Simulation summary

formula	symmetry	case	method	result
MgSc₃In₂	-	thin (110)-oriented layer, thickness ~8 Å, Tl replacing the outermost In atoms	HSEsol	density of electronic states g(E) within roughly 0.2 eV on either side of the Fermi level 0.849 states/eV per atom
Ti₅WZn₂	I4/mmm	(100) surface plane, 6.8 Å thick	HSE06	density of electronic states g(E) within roughly 0.2 eV on either side of the Fermi level 0.932 states/eV per atom
PdAu2Sn2Sb2	C2/m	(110) surface, 3.9 Å film	AM05	density of electronic states g(E) within roughly 0.2 eV on either side of the Fermi level 0.260 states/eV per atom
Co₃Ga₂Ge₂	Immm	-	PBEsol	density of electronic states g(E) within roughly 0.2 eV on either side of the Fermi level 0.546 states/eV per atom
Zr₃FeN	Cmcm	(110) surface plane, 12.5 Å thick	SG4	density of electronic states g(E) within roughly 0.2 eV on either side of the Fermi level 0.759 states/eV per atom
Cu2SiTe3	Imm2	(100) surface, 6.3 Å film	r²SCAN+SOC	density of electronic states g(E) within roughly 0.2 eV on either side of the Fermi level 0.743 states/eV per atom
Ca₂AlF₈	C2/m	(100) surface plane, 8.8 Å thick	HISS	density of electronic states g(E) within roughly 0.2 eV on either side of the Fermi level 0.451 states/eV per atom
Pt₂Cu	-	thin (001)-oriented layer, thickness ~11 Å, Ni replacing the outermost Pt atoms	PBEsol	density of electronic states g(E) within roughly 0.2 eV on either side of the Fermi level 1.788 states/eV per atom; spin polarization near EF -63.49 %; maximum spin magnetic moment on a single atom 0.660 μ_B
TiNbNi2Zn2	-	(10-10) film, about 15 Å thick, with Pt for the outermost Ni	SG4	density of electronic states g(E) within roughly 0.2 eV on either side of the Fermi level 0.704 states/eV per atom
Co2AgCu	R-3m	(11-20) surface, 7.7 Å film	HSE06	density of electronic states g(E) within roughly 0.2 eV on either side of the Fermi level 0.323 states/eV per atom; spin polarization near EF -13.72 %; maximum spin magnetic moment on a single atom 2.080 μ_B
CaMnIrGe₂	I4̄m2	(100) surface plane, 6.0 Å thick	r²SCAN+rVV10	density of electronic states g(E) within roughly 0.2 eV on either side of the Fermi level 0.430 states/eV per atom; spin polarization near EF -3.07 %; maximum spin magnetic moment on a single atom 3.749 μ_B
Ca₂Rh	Fm3̄m	(111) surface plane, 11.8 Å thick	r2SCAN	density of electronic states g(E) within roughly 0.2 eV on either side of the Fermi level 0.853 states/eV per atom